{"formula": "antipolar Pbca phase of ZrO2 with 12.5% cation-site Al and 6.25% anion-site F substitution", "case": "no applied stress, one SQS realization with cell contents Zr28Al4O60F4", "xc": "r²SCAN+rVV10", "volume per cation site [Å³]": 33.30}
{"formula": "adsorbed N2H4 on clean TiN(100)", "case": "adsorbed as the whole molecule, 0.86 per square nanometre", "xc": "r²SCAN+rVV10", "remark": "the program warned about an electronic state", "deformation energy of the surface [eV]": 0.13, "deformation energy of the adsorbate [eV]": 0.07, "interaction energy of the deformed adsorbate and surface [eV]": -1.41, "nonlocal dispersion term of the adsorption energy [eV]": -0.27, "zero-point energy change on adsorption [eV]": 0.09, "highest harmonic wavenumber of the adsorbate [cm-1]": 3502}
{"formula": "amorphous hydrogenated silicon with 10 at.% hydrogen content (simulated as H12Si108)", "case": "one H2 molecule, at the bottleneck of a single glass model, 12-ring of Si atoms, centered 1.46 Å from the nearest atom of the undeformed glass, closest gas–glass pair H–H at 1.70 Å", "xc": "transition-state theory on r²SCAN+rVV10", "remark": "not checked against measurements; a learned potential made the glass; for the intact gas, which may also react with the glass; uncertain by an order of magnitude or more; a real film may be far more permeable", "log10 of the permeability in mol/(m s Pa) (that cell's, dilute gas, 25 °C)": -32.0, "log10 of the permeability in mol/(m s Pa) (that cell's, dilute gas, 200 °C)": -25.0, "log10 of the permeability in mol/(m s Pa) (that cell's, dilute gas, 400 °C)": -21.5}
{"formula": "GaAs", "sg": "F-43m, cubic", "case": "P_As at the (111) intrinsic stacking fault, in the q = 0 charge state", "xc": "PBEsol on rescaled r²SCAN geometries (VASP)", "remark": "not checked against measurements", "segregation energy (on the site nearest the fault plane, negative if bound) [eV]": 0.006, "segregation energy (on the lowest site near the fault, negative if bound) [eV]": 0.000}
{"formula": "gas-phase protolysis MoH2Cp2 + HCl → MoH2CpCl + CpH", "xc": "transition-state theory with Eckart tunneling on ωB97M-V//ωB97X-D3(BJ)", "remark": "this method missed its lab check on rates", "log10 of the rate constant in cm³ molecule⁻¹ s⁻¹ (100 °C, high-pressure limit)": -30.4, "log10 of the rate constant in cm³ molecule⁻¹ s⁻¹ (200 °C, high-pressure limit)": -26.7, "log10 of the rate constant in cm³ molecule⁻¹ s⁻¹ (300 °C, high-pressure limit)": -24.3, "log10 of the rate constant in cm³ molecule⁻¹ s⁻¹ (400 °C, high-pressure limit)": -22.6}
{"formula": "third transition state in the aqueous cleavage of the Si-O bond of Si(OH)2-O in the ring Si(OH)2O(Si(OH)2O)3 (a cluster model of SiO2) by HF with H3O⁺", "case": "3 further explicit waters, etchant at 1 mol/L, its parts already together, associative path; at this point: H transfer", "xc": "ωB97M-V/SMD//B3LYP-D4", "Si-O Wiberg bond order (bond to the leaving group)": 0.43, "intrinsic atomic orbital charge on the central Si [e]": 1.92, "intrinsic atomic orbital charge on the leaving O [e]": -0.94}
{"formula": "gaseous Mn(OAc)", "case": "name: (acetato)manganese", "xc": "ωB97M-V//ωB97X-D3(BJ)", "Mn 4s share of the extra electron's orbital in the relaxed anion [%]": 79, "Mn 3d share of the extra electron's orbital in the relaxed anion [%]": 5, "O 2p share of the extra electron's orbital in the relaxed anion [%]": 4, "share of the extra electron's orbital in the relaxed anion that lies outside the free atoms' occupied shells [%]": 11, "root-mean-square radius of the extra electron's orbital in the relaxed anion [Å]": 2.3}
{"formula": "amorphous SiO2 with 4.1×10¹⁴ OH/cm²", "case": "tetrakis(dimethylamido)hafnium adsorbed on a full inhibitor layer of dichlorodimethylsilane (bound by SiMe2Cl2 + H* → SiC2H6Cl* + HCl; 2.8 per nm²), surface cell area 1.45 nm²", "xc": "optB88-vdW//r²SCAN+rVV10", "remark": "not checked against measurements; one patch of a glass that a learned potential made; the slab has a lower form", "molecular adsorption energy (negative if bound) [eV]": -0.93}
{"formula": "gaseous C2F5CH2OH", "case": "name: 2,2,3,3,3-pentafluoro-1-propanol", "xc": "binary-encounter-Bethe (BEB) theory on Hartree-Fock orbitals with an ωB97M-V threshold", "remark": "not checked against measurements", "electron energy at the peak of the ionization cross section [eV]": 116}
{"formula": "α-AlF3(01-12) with one extra AlF3 formula unit", "case": "reaction Al* + 3 F* + 3 C2H6(g) → Al(C2H5)3(g) + 3 HF(g) at the added Al atom (originally bonded to 5 F), 1.92 nm² supercell", "xc": "ωB97M-V//r²SCAN+rVV10", "remark": "r2SCAN+rVV10 missed its lab check on which materials etch", "overall reaction energy per atom removed [eV]": 9.40}
{"formula": "pristine amorphous HfO2 surface", "case": "etch step CF4(g) → CF3 (on 1 O) + F (on 1 Hf) (CF4 breaking its C-F bond), 1.19 nm² supercell", "xc": "transition-state theory on RPBE//r²SCAN+rVV10", "remark": "not checked against measurements; one patch of a glass that a learned potential made", "log10 of the rate of crossing the barrier in s⁻¹ (from the gas at 1 Torr, per free site, 25 °C)": -30.8, "log10 of the rate of crossing the barrier in s⁻¹ (from the gas at 1 Torr, per free site, 250 °C)": -16.6, "log10 of the rate of crossing the barrier in s⁻¹ (from the gas at 1 Torr, per free site, 600 °C)": -8.9}
{"formula": "O/TaSi2(10-12) (Si-terminated surface)", "case": "O coverage 4.9 atoms/nm² (5 per cell), most weakly bound adatom at its most stable site, the rest staying adsorbed", "xc": "rev-vdW-DF2", "vibrational frequency of O in the fixed host (lowest of three modes) [cm⁻¹]": 314, "vibrational frequency of O in the fixed host (middle of three modes) [cm⁻¹]": 378, "vibrational frequency of O in the fixed host (highest of three modes) [cm⁻¹]": 553}